First-principles data

formula	system	method	result
gaseous Sb(NHMe)3	name: tris(methylamido)antimony	ωB97M-V//ωB97X-D3(BJ)	contribution of nitrogen 2p atomic orbitals to the molecular orbital that loses an electron on vertical ionization 65 %; contribution of antimony 5p atomic orbitals to the molecular orbital that loses an electron on vertical ionization 15 %; contribution of hydrogen 1s atomic orbitals to the molecular orbital that loses an electron on vertical ionization 8 %; contribution of antimony 5s atomic orbitals to the molecular orbital that loses an electron on vertical ionization 7 %; rms radius of the orbital vacated by ionization without geometry relaxation 2.0 Å
gaseous LaH(NEtMe)2	name: bis(ethylmethylamido)hydridolanthanum	ωB97M-V//ωB97X-D3(BJ)	contribution of nitrogen 2p atomic orbitals to the molecular orbital that loses an electron on vertical ionization 71 %; contribution of hydrogen 1s atomic orbitals to the molecular orbital that loses an electron on vertical ionization 13 %; contribution of lanthanum 5d atomic orbitals to the molecular orbital that loses an electron on vertical ionization 7 %; contribution of carbon 2p atomic orbitals to the molecular orbital that loses an electron on vertical ionization 5 %; rms radius of the orbital vacated by ionization without geometry relaxation 1.8 Å
gaseous La(NH2)(NEtMe)2	name: amidobis(ethylmethylamido)lanthanum	ωB97M-V//ωB97X-D3(BJ)	contribution of nitrogen 2p atomic orbitals to the molecular orbital that loses an electron on vertical ionization 73 %; contribution of hydrogen 1s atomic orbitals to the molecular orbital that loses an electron on vertical ionization 18 %; contribution of lanthanum 5d atomic orbitals to the molecular orbital that loses an electron on vertical ionization 5 %; rms radius of the orbital vacated by ionization without geometry relaxation 1.8 Å